Computed values

Crystal; Space group; Method; Result
Li4CoTiO6; C2; r2SCAN+U; "mean Bader charge (Li) 0.90 e; mean Bader charge (Co) 1.66 e; mean Bader charge (Ti) 2.36 e; mean Bader charge (O) -1.27 e"
orthorhombic FeI2F2; #65; r2SCAN+U+rVV10; "field gradient Vzz (Fe) -15.8 ×10²¹ V/m²; field gradient's asymmetry (Fe) 0.01; field gradient Vzz (I) 43.9 ×10²¹ V/m²; field gradient's asymmetry (I) 0.09; quadrupole coupling size (I) 730 MHz; highest NQR line (I) 218 MHz"